rhombohedral Rh$_3$InPbS$_2$ (R$\bar{3}$m), neutral S vacancy ($\mathrm{V_{S}}$), vs. pure elements, 28 atoms/cell
functional: PBEsol
formation energy E$_f$: 2.75 eV

monoclinic Sr$_3$Pd$_8$Au (C2/m), neutral Sr vacancy ($\mathrm{V_{Sr}}$) (16-fold site), vs. pure elements, 36 atoms/cell
functional: SevenNet-l3i5 (machine-learned potential)
formation energy E$_f$: 2.67 eV

monoclinic K$_2$Li$_3$Br$_5$ (C2/m), neutral Br vacancy ($\mathrm{V_{Br}}$) (site 2 of 3), vs. pure elements, 30 atoms/cell
functional: PBEsol
formation energy E$_f$: 4.18 eV

monoclinic Al$_8$PAs$_3$Sb$_4$ (C2), neutral F in an interstitial position ($\mathrm{F_{i}}$), vs. pure elements, 32 atoms/cell
functional: PBEsol
formation energy E$_f$: -2.81 eV

Ba2RhIr3Sn4 (P-4m2), neutral Ba vacancy, 30-atom cell, from the pure elements
functional: SevenNet-l3i5 (machine-learned potential)
formation energy E$_f$: 2.92 eV

orthorhombic ZrTi$_2$VSi$_8$ (Amm2), neutral Si vacancy ($\mathrm{Vac_{Si}}$) (next to 8 Si, 2 Ti, 1 V and 1 Zr), vs. pure elements, 36 atoms/cell
functional: HSE06
remark: doubtful: it includes the strain energy of another functional's geometry
formation energy E$_f$: 0.90 eV

Mn2SCl2 (C2/m), neutral S-on-Cl antisite, 30-atom cell, from the pure elements
functional: r2SCAN
remark: doubtful: it includes the strain energy of another functional's geometry
formation energy E$_f$: 1.93 eV

tetragonal BaAu$_2$AlSn (P4/nmm), neutral Sn vacancy ($\mathrm{V_{Sn}}$), vs. pure elements, 30 atoms/cell
functional: r²SCAN+D3(BJ)-ATM
formation energy E$_f$: 0.82 eV

monoclinic MgZrNb$_2$O$_8$ (P2), neutral Nb vacancy ($\mathrm{V_{Nb}}$) (site 2 of 2), vs. pure elements, 48 atoms/cell
functional: PBEsol
formation energy E$_f$: 17.78 eV

Hf$_2$TiTe$_6$, neutral Ti antisite on the Te site ($\mathrm{Ti_{Te}}$) (next to 3 Hf) in a sheet, vs. pure elements, 27 atoms/cell
functional: SOGGA
remark: doubtful: it includes the strain energy of another functional's geometry
formation energy E$_f$: 3.55 eV

WMoS3Se (Imm2), neutral W vacancy, 24-atom cell, from the pure elements
functional: rVV10
formation energy E$_f$: 4.43 eV

rhombohedral Na$_3$WO$_3$F$_3$ (R3), neutral W antisite on the Na site ($\mathrm{W_{Na}}$) (site 3 of 3), vs. pure elements, 30 atoms/cell
functional: PBEsol
formation energy E$_f$: 5.85 eV